When MgScTe2I (I-4m2) is calculated with LDA, the atomic volume is 32.5 A^3/atom.
When BiGaGe2Se5 (P3m1) is calculated with r²SCAN+rVV10, the atomic volume is 24.3 A^3/atom.